First-principles data

At the GGA-PBE level, cubic Ba₃SiO (Pm3̄m, #221) shows an enthalpy of formation of -1.14 eV atom⁻¹. At the rSCAN level, tetragonal ZrZn₂Ga (P4/mmm, #123) (remark: doubtful: it includes the strain energy of another functional's geometry) shows an enthalpy of formation of -0.47 eV atom⁻¹. At the PBE+D4 level, trigonal In₄Te₂SeS (P3m1, #156) (remark: doubtful: it includes the strain energy of another functional's geometry) shows an enthalpy of formation of -0.39 eV atom⁻¹. At the revPBE level, ZrWHfC3 (P3m1) (remark: doubtful: it includes the strain energy of another functional's geometry) shows an enthalpy of formation of -0.63 eV atom⁻¹.